According to rev-vdW-DF2, the reaction TiI4* + SiH3* → TiI3* + SiH3I* on Si-terminated C49-TiSi2(021) (axes a < c < b) (remark: the surface itself rearranges; further bonds break past the saddle) has a Ti–I distance in the transition state, breaking bond of 3.55 Å, a d(I–Si) at the transition state for the incipient bond of 2.77 Å, a transition-state imaginary-mode wavenumber with immobile slab atoms, sign dropped of 41 cm^-1, a net adsorbate charge at the transition state from Bader analysis of -0.72 e and a ZPVE correction to the forward barrier height of -0.05 eV.
According to rev-vdW-DF2, Al(CH3)3(ads) + TiI4(ads) → Al(CH3)3I(ads) + TiI3(ads) on Al-terminated γ-TiAl(110) (remark: the saddle is only one stage's, and another may be higher; DFT didn't follow the whole path) has a Ti–I distance in the transition state, breaking bond of 4.52 Å, a d(Al–I) at the transition state for the incipient bond of 2.98 Å, a transition-state imaginary-mode wavenumber with immobile slab atoms, sign dropped of 15 cm^-1 and a net adsorbate charge at the transition state from Bader analysis of -1.43 e.